Computed values

TPSS gives orthorhombic MgGeN2 (Pna2_1) (-2.25% biaxial strain in the (001) plane, other dimensions held) a conduction-band effective mass of 0.24 m_0.

PBEsol predicts that a sheet of CPH6F has a conduction-band effective mass of 0.88 m_0.

WC predicts that CaPbSn2O6 (Pmm2) has a conduction-band effective mass of 0.24 m_0.

PBEsol predicts that GeSi3 (P3m1) (+2.4% biaxial strain in the (0001) plane, other dimensions held) (remark: doubtful: the gap is so narrow that the bands may be inverted) has a conduction-band effective mass of 0.12 m_0.

PBE gives ZrSr2O4 (Pbam) (+0.5% biaxial strain in the (010) plane) a conduction-band effective mass of 0.72 m_0.

PBEsol predicts that Zr2SrPbO6 (Cm) has a conduction-band effective mass of 0.65 m_0.

r2SCAN gives PbCd5S2Se4 (Cm) (-0.75% uniaxial strain along [010]) a conduction-band effective mass of 0.22 m_0.

WC predicts that ScB4N5 (R3m) has a conduction-band effective mass of 2.80 m_0.